First-principles data

Compound	Space group	expt.	Method	Remark	Result
Ti2NbZn	I4/mmm	-	r²SCAN	the magnetic order is undecided	largest atomic moment 0.32 μB; magnetisation 0.12 T; size of the spin polarisation at Fermi level 11 %; lead of parallel spins over the best other order 0.0 meV per magnetic atom
tetragonal La4Au intermetallic	I4/m	-	r²SCAN	-	largest atomic moment 0.10 μB; magnetisation 0.00 T; size of the spin polarisation at Fermi level 0.00 %; lead of parallel spins over the best other order -10 meV per magnetic atom
Mn4Ni15Sb	P4/mmm	-	r²SCAN	the magnetic order is undecided	largest atomic moment 3.57 μB; magnetisation 1.17 T; size of the spin polarisation at Fermi level 24 %; lead of parallel spins over the best other order 3 meV per magnetic atom
hexagonal cerium cobalt silicide Ce2Co12Si7	P-6	-	r²SCAN	-	largest atomic moment 1.23 μB; magnetisation 0.22 T; size of the spin polarisation at Fermi level 37 %; lead of parallel spins over the best other order 11 meV per magnetic atom
triclinic Y16BC7S8	P-1	-	HSE	the magnetic order is undecided	largest atomic moment 0.38 μB; magnetisation 0.00 T; lead of parallel spins over the best other order -6 meV per magnetic atom
tetragonal calcium tin oxide Ca5Sn3O	I4/mcm	-	r²SCAN	the magnetic order is undecided	largest atomic moment 0.07 μB; magnetisation 0.02 T; size of the spin polarisation at Fermi level 28 %; lead of parallel spins over the best other order 2 meV per magnetic atom
BiTi8O7	Cmmm	-	r²SCAN	the magnetic order is undecided	largest atomic moment 0.29 μB; magnetisation 0.05 T; size of the spin polarisation at Fermi level 26 %; lead of parallel spins over the best other order 1 meV per magnetic atom
triclinic LiMnC2O6	P-1	-	r²SCAN+rVV10	-	largest atomic moment 3.34 μB; magnetisation 0.00 T; lead of parallel spins over the best other order -10 meV per magnetic atom
triclinic Ga3WN20O56	P1	-	r²SCAN+rVV10	the magnetic order is undecided	largest atomic moment 0.96 μB; magnetisation 0.01 T; lead of parallel spins over the best other order 0.0 meV per magnetic atom
Ca16NiSi7O32	P1	-	r²SCAN	the magnetic order is undecided	largest atomic moment 1.95 μB; magnetisation 0.07 T; lead of parallel spins over the best other order 0.0 meV per magnetic atom
orthorhombic barium nickel fluoride BaNiF4	Cmc21	ordered moment = 2 μB (for Ni, approximate; moments along b axis)	HSE	-	largest atomic moment 1.74 μB; magnetisation 0.00 T; lead of parallel spins over the best other order -28 meV per magnetic atom
tetragonal lutetium titanium silicide LuTiSi	P4/nmm	-	r²SCAN	-	largest atomic moment 0.65 μB; magnetisation 0.10 T; size of the spin polarisation at Fermi level 33 %; lead of parallel spins over the best other order 14 meV per magnetic atom
orthorhombic bismuth niobium molybdenum oxide BiNb8Mo7O32	Fmmm	-	r²SCAN+U	-	largest atomic moment 1.73 μB; magnetisation 0.06 T; lead of parallel spins over the best other order -67 meV per magnetic atom
ZrCuSiAs-type MnLaAsO	-	ordered moment = 3.34 μB (ZrCuSiAs type, for Mn, neutron scattering)	r²SCAN	-	largest atomic moment 3.91 μB; magnetisation 0.00 T; lead of parallel spins over the best other order -475 meV per magnetic atom
rhombohedral titanium copper nitride Ti4CuN2	R-3m	-	r²SCAN	the magnetic order is undecided	largest atomic moment 0.08 μB; magnetisation 0.04 T; size of the spin polarisation at Fermi level 26 %; lead of parallel spins over the best other order 1 meV per magnetic atom
monoclinic yttrium platinum oxide Y5Pt2O12	C2/m	-	r²SCAN	the magnetic order is undecided	largest atomic moment 0.18 μB; magnetisation 0.05 T; size of the spin polarisation at Fermi level 91 %; lead of parallel spins over the best other order 0.0 meV per magnetic atom